Compound & Space group & System & Theory & Result \\
\hline
orthorhombic ScTaO2 & No. 58 & +1% (100) biaxial strain & PBEsol & maximum first-shell O–neighbour separation r_max 2.252 Å; lattice strain Δd/d_0 of the (100) planes -0.532 % \\
orthorhombic SrPbHf2O6 & No. 38 & under uniaxial strain of -0.8% in the [010] direction & PBEsol & maximum first-shell O–neighbour separation r_max 2.139 Å; mean ε_trans 0.160 % \\
potassium nitrate phase IV & No. 62 & +3% (001) biaxial strain & LDA & maximum first-shell O–neighbour separation r_max 1.255 Å; lattice strain Δd/d_0 of the (001) planes -3.116 % \\
monoclinic Cu2CdSnO4 & No. 12 & -1% (001) biaxial strain & PBEsol & maximum first-shell O–neighbour separation r_max 2.259 Å; lattice strain Δd/d_0 of the (001) planes 1.123 % \\
V2TaNbO8 & C222 & -1.5% biaxial strain in the (001) plane & PBE & maximum first-shell O–neighbour separation r_max 2.064 Å; lattice strain Δd/d_0 of the (001) planes 1.626 % \\
orthorhombic SnGeSi2O8 & No. 44 & -1% (010) biaxial strain & PBEsol & maximum first-shell O–neighbour separation r_max 2.006 Å; lattice strain Δd/d_0 of the (010) planes 0.342 % \\
orthorhombic TiWO5 & No. 38 & +1.5% (100) biaxial strain & PBE & maximum first-shell O–neighbour separation r_max 2.052 Å; lattice strain Δd/d_0 of the (100) planes -0.174 % \\
orthorhombic PbAl2HfO6 & No. 44 & -2% (010) biaxial strain & PBE & maximum first-shell O–neighbour separation r_max 2.136 Å; lattice strain Δd/d_0 of the (010) planes 2.212 % \\
monoclinic GeSi2O6 & No. 5 & under uniaxial strain of +1% in the [010] direction & PBE & maximum first-shell O–neighbour separation r_max 1.755 Å; mean ε_trans -0.129 % \\
HfZr2O6 & C2 & -1% uniaxial strain along [001] & PBE & maximum first-shell O–neighbour separation r_max 1.963 Å; mean ε_trans 0.436 % \\
SiO2 & C2 & at 2.5 GPa & PBE & maximum first-shell O–neighbour separation r_max 1.645 Å; ΔV/V -4.935 % \\
orthorhombic SnSiO4 & No. 20 & +2% (001) biaxial strain & PBEsol & maximum first-shell O–neighbour separation r_max 1.645 Å; lattice strain Δd/d_0 of the (001) planes -0.622 % \\